First-principles data

tetragonal ordered Mg0.5Zn0.5Se in I-42d, magnesium-site nickel
functional: r2SCAN+rVV10 with HSE06 band edges
ε(+/0) − Ev: 0.49 eV
Ec − ε(+/0): 2.57 eV
ε(0/−) − Ev: 2.28 eV
Ec − ε(0/−): 0.78 eV

orthorhombic CuY2O4(111) surface in Cmce, O termination above 2 Cu, from the bulk band edges
functional: HSE
electron affinity χ: 3.4 eV

Ag2CdSiSe4 in I-42m, Fe on Cd's site
functional: r2SCAN+rVV10 with HSE06 band edges
ε(+/0) − Ev: 0.17 eV
Ec − ε(+/0): 1.23 eV

δ-SnAu(0001) surface in P63/mmc, Au termination above Sn
functional: r²SCAN
work function φ: 4.7 eV

triclinic SnVO5P(001) surface in P-1, half a layer of SnO termination above O, from the bulk band edges
functional: HSE
electron affinity χ: 3.3 eV

In0.5Bi1.5Se3 in R-3m, random solid solution
functional: HSE
calculated band-gap bowing: -1.32 eV

monoclinic Rb2Ga2O7B2(010) surface in P21/c, O termination above 2 O, from the bulk band edges
functional: HSE
electron affinity χ: 2.0 eV

benitoite-type BaSi4O9, oxygen vacancy, site 12l at 0.11 0.44 0.11
functional: r2SCAN with HSE06 band edges
remark: further charges may be stable
number of unpaired electrons per defect of charge +2: 0.00
number of unpaired electrons per defect of charge +1: 1
number of unpaired electrons per defect of charge 0: 0.00

diamond-cubic carbon in Fd-3m, oxygen hopping between interstitial positions, q = 0
functional: r²SCAN
E_mig for 3D diffusion: 3.07 eV

rhombohedral Y2BaK7B15O30 in R32, yttrium-site zirconium
functional: HSE
remark: further charges may be stable
ε(+/0) − Ev: 5.54 eV
Ec − ε(+/0): 0.64 eV

tetragonal Ca2Ge7O16(201) surface in P-4b2, O termination above Ge, from the bulk band edges
functional: HSE
electron affinity χ: 3.0 eV

NaLa2IrO6 in P21/c, (010) surface, ending in O over O and La
functional: r²SCAN
surface energy γ: 1.2 J/m^2

27R-SiC in R3m, Si vacancy, site 3a at 0 0 0.44
functional: r2SCAN with HSE06 band edges
FWHM at 300 K of the luminescence from electron capture by a centre of charge +2: 0.43 eV

Hg3CdS4 in Pmn21, F on S's site, site 2a at 0 0.83 0.13
functional: HSE
ε(+/0) − Ev: 0.89 eV
Ec − ε(+/0): 0.00 eV

cubic calcium fluoride (CaF2) in Fm-3m, calcium-site lanthanum
functional: HSE
remark: the host may rearrange around La_Ca(-2); some electrons of La_Ca(-2) may be the host's own; a lower state of La_Ca(-2) may be missing
total spin moment for q = -2: 1 μB

C15H15NO8 in P-1, F on O's site, site 2i at 0.05 0.11 0.1
functional: r2SCAN+rVV10 with HSE06 band edges
ε(+/0) − Ev: 1.33 eV
Ec − ε(+/0): 1.94 eV

double perovskite barium indium tantalate, tantalum antisite on the indium site
functional: r2SCAN with HSE06 band edges
remark: further charges may be stable
number of unpaired electrons per defect of charge -4: 0.00

monoclinic SnBa3P3(100) surface in P21/c, half a layer of Ba termination above P
functional: r2SCAN+rVV10
surface energy γ: 0.7 J/m^2

hexagonal gallium telluride in P63/mmc, tellurium vacancy
functional: r2SCAN+rVV10 with HSE06 band edges
ZPL position for electron capture by a center of charge 0: 0.45 eV
Franck–Condon shift for electron capture at charge 0: 0.33 eV
mean energy of the phonons coupled to electron capture by a center of charge 0: 12 meV
lower bound on the HR factor for electron capture at charge 0: 28.7
classical activation energy for non-radiative electron capture by a centre of charge 0: 0.01 eV

orthorhombic Hf3B4(101) surface in Immm, half a layer of B termination above Hf and B
functional: r²SCAN
work function φ: 4.0 eV

Mn0.375Sn0.625S in Pnma, random solid solution
functional: r2SCAN+rVV10
remark: The cell didn't keep the structure that is given, since its atoms moved up to 1.2 Å from their sites and it was strained by 8%, so its values are those of a distorted form
average sphere-integrated spin moment magnitude per Mn atom: 4.20 μB

quartz-type BAsO4 in P3121, N on O's site, site 6c at 0.13 0.72 0.29, in the growth that favours it most
functional: r2SCAN with HSE06 band edges
midgap formation energy: 4.23 eV

monoclinic Bi2Ba2O5(011) surface in P21/c, Bi termination above O, from the bulk band edges
functional: r²SCAN
electron affinity χ: 1.7 eV

monoclinic ZnMg2Te3 in Cc, tellurium-site nitrogen, site 4a at 0.38 0.24 0.62
functional: r2SCAN+rVV10 with HSE06 band edges
remark: further charges may be stable
ZPL position for electron capture by a center of charge 0: 2.57 eV